Calculated properties

## Ti5Se4 (001) [No. 87], t_film = 3.4 Å
GGA-PBEsol results
surface energy σ: 1.37 J m⁻²

## LaSe2 [No. 12], Se-site S (next to 4 La and 1 Se), 1 out of 16
r²SCAN results
unit cell dimension a: 8.358 angstrom
lattice parameter b: 5.374 angstrom
unit-cell parameter c: 7.997 angstrom
average distance from the dopant site to its 5 nearest neighbors: 3.001 angstrom
relative change in volume per atom: -0.802 %

## NiAgAl3 [R3m], (11-20) surface, 8.5 Å film
HSE results
remark: doubtful: it includes the strain energy of another functional's geometry
surface energy σ: 1.13 J m⁻²

## Y2Fe3Al [No. 194]
LDA results
magnetization M: 0.77 μB per atom

## Sc4RhPt2Pd [R-3m], neutral Sc-on-Pd antisite, 32-atom cell, from the pure elements
r²SCAN results
formation enthalpy: 2.42 eV

## KNaAuAsO4 [No. 82]
SevenNet-0 (machine-learned potential) results
mean atomic volume: 16.3 A^3/atom

## GeBiGaTe4 [No. 12], two-dimensional crystal, N = 2 layers
r2SCAN+rVV10 results
electron affinity χ: 4.58 eV

## Pd13In3 [No. 38], In-site Cd (next to 1 In and 11 Pd), 1 out of 6
GGA-PBEsol results
electronic density of states near the Fermi level (within about 0.4 eV): 0.881 states/eV per atom

## NaBiF6 [No. 148], neutral Na monovacancy, 32-atom cell, μ_i = μ_i(pure element)
SevenNet-l3i5 (machine-learned potential) results
formation enthalpy: 6.53 eV

## FeRhPd (110) [No. 129], t_film = 3.8 Å
r²SCAN results
spin polarization near the Fermi level: -50.99 %
largest on-site spin moment: 3.380 Bohr magnetons

## Ag4In [No. 166]
PET-OMat-S (machine-learned potential) results
mean atomic volume: 19.2 A^3/atom

## Sc2AsSe (11-20) [No. 166], t_film = 9.5 Å
r2SCAN+SOC results
E_vac − E_F: 3.32 eV

## Rb2TcCl2I4 [C2/m], (110) surface, 6.1 Å film
r2SCAN+SOC results
E_vac − E_F: 5.37 eV

## ZnSiO3 (010) [No. 30], t_film = 14.4 Å
HSE results
surface energy σ: 0.74 J m⁻²

## MgO8Cl2 [No. 14]
HSE results
calculated largest energy gap near the Fermi level: 7.873 eV
calculated electronic gap between occupied and empty levels: 7.873 eV

## InAlAsSb (110) [No. 31], t_film = 15.0 Å
GGA-PBEsol results
calculated electronic band gap: 0.89 eV

## Pt2SeSO8 [No. 38]
PBE0-1/3 results
PtSeO4–PtSO4 mixing energy (Cmcm endmembers as reference): 1.815 meV per atom

## Pb8S2Te5Se [No. 10]
r²SCAN results
Pb4SSe3–Pb4STe3 mixing energy (R-3m endmembers as reference): 4.758 meV per atom

## double perovskite Ba2MgUO6, neutral Ba monovacancy, cell size N_atoms = 40
GGA-PBEsol results
M_tot per cell: 2 Bohr magnetons
largest on-site spin moment: 0.074 Bohr magnetons

## Al2NP [P-4m2], C substituting for N, 1 in 8
WC results
electronic density of states near the Fermi level (within about 0.4 eV): 0.202 states/eV per atom

## Ag4CuIn (110) [No. 123], t_film = 4.2 Å
r2SCAN+D3(BJ) results
E_vac − E_F: 4.40 eV

## Zr4N3 [No. 2], N-site P (site 1 of 2), 1 out of 12
r²SCAN results
substitutional energy: 2.50 eV

## Mg2CuAl [P4mm]
r2SCAN+rVV10 results
remark: doubtful: it includes the strain energy of another functional's geometry
ΔH_f: -0.05 eV/atom

## Co3PdNi4 [No. 160]
GGA-PBEsol results
ΔH_f: 0.06 eV/atom

## MgCu2SbS4 [No. 121]
r²SCAN results
electronic density of states near the Fermi level (within about 0.4 eV): 0.310 states/eV per atom

## Ge4S6TeSe, two-dimensional crystal
LDA results
remark: doubtful: it includes the strain energy of another functional's geometry
mixing enthalpy ΔH_mix with respect to Ge2S3Se and Ge2S3Te in the same 2D structure: -0.840 meV per atom

## Sr4Cu2O4BrClI2 [No. 38]
r²SCAN results
average distance from Br to its 5 nearest neighbors: 3.133 angstrom

## V5S8 [No. 12], vanadium-site Au (site 1 of 3), 1 out of 10
GGA-PBEsol results
substitutional energy: 3.18 eV

## Cs2OsO2F4 [No. 12]
HSE results
remark: doubtful
calculated largest energy gap near the Fermi level: 3.162 eV

## SrS2O6 [No. 146], two-dimensional crystal, N = 3 layers
r2SCAN+D3(BJ) results
remark: doubtful
ionisation energy: 8.25 eV

## Mg2Zn2S3Te [Cm]
r2SCAN+rVV10 results
ΔH_f: -1.14 eV/atom

## YCu4 [I4/mmm]
HSE results
remark: doubtful: it includes the strain energy of another functional's geometry
ΔH_f: -0.13 eV/atom